[r2SCAN+U] triclinic Sr3V2O18As4 [P1]: theoretical minimum direct band gap = 1.95 eV
[HSE] tetragonal Mg2PCl [I-42d]: theoretical minimum direct band gap = 2.92 eV
[HSE] monoclinic PbGe4O9 [C2]: theoretical minimum direct band gap = 5.40 eV
[r²SCAN] RbF3 [R-3m]: theoretical minimum direct band gap = 3.05 eV
[r2SCAN+rVV10] Na2Pb2Se3 [C2/c]: theoretical minimum direct band gap = 1.61 eV
[HSE] monoclinic cesium gallium telluride (CsGaTe3) [P21/c]: theoretical minimum direct band gap = 2.13 eV
[HSE] CuAs2P2Br [P-1]: theoretical minimum direct band gap = 1.44 eV
[r2SCAN+U] orthorhombic Mn2OF2 [Pna21]: theoretical minimum direct band gap = 2.52 eV
[r2SCANh] orthorhombic ordered RaZr0.5Ti0.5O3 [Pmm2]: theoretical minimum direct band gap = 4.00 eV, volumetric mass density = 7.91 g cm⁻³, energy relative to competing phases = 10 meV/atom
[HSE] tetragonal cesium gold fluoride (CsAuF2) [I4/mcm]: theoretical minimum direct band gap = 4.70 eV
[HSE] CsRbLu2O4 [P2/c]: theoretical minimum direct band gap = 4.38 eV, volumetric mass density = 7.68 g cm⁻³, energy relative to competing phases = 11 meV/atom
[HSE] rhombohedral calcium copper sulfide (CaCu2S2) [R3m]: theoretical minimum direct band gap = 2.67 eV, volumetric mass density = 3.56 g cm⁻³, energy relative to competing phases = 116 meV/atom
[HSE] rhombohedral NaBe2BO3F2 [R32]: theoretical minimum direct band gap = 7.51 eV, volumetric mass density = 2.35 g cm⁻³, energy relative to competing phases = 23 meV/atom
[r2SCAN+rVV10] rhombohedral potassium sodium bismuth fluoride (KNa2BiF6) [R3]: theoretical minimum direct band gap = 5.36 eV
[r2SCAN+rVV10] monoclinic cadmium zinc selenide (CdZn2Se3) [Cc], no spin: theoretical minimum direct band gap = 1.51 eV
[HSE] monoclinic AlFeSb2O8 [P2/m]: theoretical minimum direct band gap = 3.54 eV, volumetric mass density = 5.94 g cm⁻³
[HSE] Tl3VO4 [Pmn21]: theoretical minimum direct band gap = 3.58 eV
[r2SCAN+rVV10] VI2Br [C2/m]: theoretical minimum direct band gap = 0.31 eV
[HSE] orthorhombic rubidium tin arsenide (Rb2SnAs2) [Ibam]: theoretical minimum direct band gap = 1.75 eV, volumetric mass density = 3.93 g cm⁻³, energy relative to competing phases = -38 meV/atom
[HSE] Hg4O3Br [P-1]: theoretical minimum direct band gap = 1.66 eV
[HSE] orthorhombic intermetallic Ba2MnBi2 [Ibam]: theoretical minimum direct band gap = 1.03 eV
[r2SCANh] trigonal magnesium cadmium sulfide (Mg5CdS6) [P31m]: theoretical minimum direct band gap = 4.22 eV, volumetric mass density = 2.56 g cm⁻³, energy relative to competing phases = 20 meV/atom
[HSE] tetragonal BaNa2GeTe4 [I-42m]: theoretical minimum direct band gap = 0.72 eV
[HSE] SiHCl3 [Pnma]: theoretical minimum direct band gap = 7.52 eV